First-principles data

Crystal; Space group; Method; Result
Ba₂Ag₃ZnSb₄ (barium silver zinc antimonide); P-4m2; r²SCAN+rVV10; "Ba-5d N(EF) per eV per Ba atom 0.11; Ag-4d N(EF) per eV per Ag atom 0.035; Zn-3d N(EF) per eV per Zn atom 0.002; Sb-5s N(EF) per eV per Sb atom 0.023; Sb-5p N(EF) per eV per Sb atom 0.23"
CsPt4O8; R-3m; DFT (r2SCAN); "Pt-5d N(EF) per eV per Pt atom 0.89; O-2p N(EF) per eV per O atom 0.34"
intermetallic ZrRhPdGa; I-4m2; DFT (r2SCAN); "Zr-4d N(EF) per eV per Zr atom 0.20; Rh-4d N(EF) per eV per Rh atom 0.11; Pd-4d N(EF) per eV per Pd atom 0.077; Ga-4s N(EF) per eV per Ga atom 0.003; Ga-4p N(EF) per eV per Ga atom 0.15"
intermetallic LaScCu₂; P4/mmm; DFT (r2SCAN); "La-5d N(EF) per eV per La atom 1.16; La-4f N(EF) per eV per La atom 0.14; Sc-3d N(EF) per eV per Sc atom 0.77; Cu-3d N(EF) per eV per Cu atom 0.092"
intermetallic Sc₃Ni₃Ga; Cmcm; DFT (r2SCAN); "Sc-3d N(EF) per eV per Sc atom 0.61; Ni-3d N(EF) per eV per Ni atom 0.43; Ga-4s N(EF) per eV per Ga atom 0.017; Ga-4p N(EF) per eV per Ga atom 0.59"
intermetallic TaNb₂Rh; Ama2; DFT (r2SCAN); "Ta-5d N(EF) per eV per Ta atom 0.39; Nb-4d N(EF) per eV per Nb atom 0.51; Rh-4d N(EF) per eV per Rh atom 0.35"
intermetallic LaSc₂Pt₂; I4/mmm; DFT (r2SCAN); "La-5d N(EF) per eV per La atom 2.20; La-4f N(EF) per eV per La atom 0.15; Sc-3d N(EF) per eV per Sc atom 1.25; Pt-5d N(EF) per eV per Pt atom 0.16"
intermetallic MgIn₉Bi₂; P4/mmm; DFT (r2SCAN); "In-5s N(EF) per eV per In atom 0.13; In-5p N(EF) per eV per In atom 0.30; Bi-6s N(EF) per eV per Bi atom 0.047; Bi-6p N(EF) per eV per Bi atom 0.56"